Calculated properties

[r2SCANh] monoclinic hafnium titanate (HfTiO₄) (P2₁/c), uniaxial strain ∥ [100]: +2%: theoretical band gap = 3.46 eV [lab value: HfTiO4 (orthorhombic, Pbcn): optical gap 3.42 eV (film, annealed, indirect allowed transition, XPS Hf:Ti 0.38:0.62, optical absorption)]
[r²SCAN] Ca3SiSe (Imma), -2% biaxial strain in the (001) plane: lattice constant a = 7.271 Å, lattice constant b = 11.18 Å, lattice constant c = 7.440 Å, density = 2.497 g/cm³, mean distance to the nearest neighbour = 2.841 Å, shortest distance from Si to its first shell of neighbours = 2.920 Å
[GGA-PBE] orthorhombic SnSi₃C₄ (Amm2): volume = 11.9 Å³ per atom
[RPBE] tetragonal RuNiAl₂ (P4/mmm), (110)-plane biaxial strain: -1%: volume = 12.9 Å³ per atom